First-principles data

[r²SCAN] non-crystalline In–Ga–Zn oxide with [In]:[Ga]:[Zn] = 1:3:2, O atom (bonded to 1 In, 1 Ga and 1 Zn; 2.70 Å from the defect) at an O vacancy holding one H (charge +1; as H on metal; the missing O was bonded to 2 In, 1 Ga and 1 Zn; nearest metals In at 2.0 Å, Zn at 2.1 Å, In at 2.4 Å, Ga at 3.0 Å and Ga at 3.3 Å) (remark: not checked against measurements; a learned potential made the glass; without the cell's charged background, about 0.2 eV higher per unit of positive charge; with the core hole its sign may differ): initial-state O 1s core-level binding energy shift relative to the O average in the defect-free film = -0.05 eV, initial-state contribution to the O 1s binding energy shift, referenced to the same atom with no defect present = 0.29 eV
[r²SCAN] a-In-Zn-O (cation ratio In:Zn = 1:5), O atom (of a hydroxyl; neighbours Zn at 1.94 Å (which has 4 O), Zn at 1.97 Å (4 O), Zn at 2.40 Å (4 O); H at 1.014 Å; 1.01 Å from the defect) at interstitial H (charge +1; as a hydroxyl; nearest metals Zn at 2.3 Å, Zn at 2.4 Å, Zn at 2.5 Å, Zn at 2.6 Å and Zn at 3.1 Å) (remark: not checked against measurements; a learned potential made the glass; without the cell's charged background, about 0.2 eV higher per unit of positive charge; with the core hole its sign may differ): initial-state O 1s core-level binding energy shift relative to the O average in the defect-free film = 0.60 eV, initial-state contribution to the O 1s binding energy shift, referenced to the same atom with no defect present = 0.60 eV